DFT results

RPBE on r2SCAN geometries gives substitutional Bi on the Mo site in amorphous MoN (mean of the per-site values) (remark: not checked against measurements; a learned potential made the glass; only 1 site gave a value; sites were chosen for an easy hop of the host's atom) a vacancy-assisted diffusion activation energy measured from the Mo self-diffusion value (difference of migration barriers, less the binding to the vacancy) of -2.97 eV.

r²SCAN gives Sr_Ge in alpha-quartz germanium oxide (space group P3₁21) (remark: this charge state isn't settled) a shortest Sr–O separation, defect charge -2 of 2.35 Å and an off-centre displacement of the Sr atom at charge -2 of 0.32 Å.